DFT results

r2SCAN meta-GGA gives LuPdGa2 (Cmcm) an electrons per atom (filled shells, Lu 5d) of 2.1, a band centre from the Fermi level (filled shells, Lu 5d) of -2.81 eV, an electrons per atom (filled shells, Lu 4f) of 14, a band centre from the Fermi level (filled shells, Lu 4f) of -5.08 eV, an electrons per atom (filled shells, Pd 4d) of 9.2 and a band centre from the Fermi level (filled shells, Pd 4d) of -3.70 eV.
r²SCAN+rVV10 gives La4CuAu2Sb8 (I-42m) an electrons per atom (filled shells, Au 5d) of 9.6, a band centre from the Fermi level (filled shells, Au 5d) of -5.05 eV, an electrons per atom (filled shells, Sb 5s) of 1.6, a band centre from the Fermi level (filled shells, Sb 5s) of -9.21 eV, an electrons per atom (filled shells, Sb 5p) of 3.5 and a band centre from the Fermi level (filled shells, Sb 5p) of -2.54 eV.
r2SCAN meta-GGA predicts that BaSrCuGe3 (Fmmm) has an electrons per atom (filled shells, Ge 4p) of 3.4 and a band centre from the Fermi level (filled shells, Ge 4p) of -2.62 eV.
r2SCAN meta-GGA gives V3Pd4 (P6/mmm) an electrons per atom (filled shells, V 3d) of 3.9, a band centre from the Fermi level (filled shells, V 3d) of -1.82 eV, an electrons per atom (filled shells, Pd 4d) of 9.2 and a band centre from the Fermi level (filled shells, Pd 4d) of -3.23 eV.